Computed values

We ran LDA on Y3Sb2P [Immm] (remark: doubtful: it includes the strain energy of another functional's geometry) and found that its enthalpy of mixing ΔH_mix from the Fm-3m end members YSb and YP is 46.42 meV atom⁻¹.